DFT results

* Nb substituting for Hf in a stack of amorphous HfO2 sandwiched between TiN(001) electrodes, 2.1 Å from the electrode's outer plane at interface 1, at a site bonded to 1 N + 5 O, 8.6×10¹³ per cm²: LAK (remark: one site in one model) ΔN_Bader of the electrode due to the defect (positive for electrons gained) -0.32, charge state of the Nb atom by Bader charge partitioning 2.19 e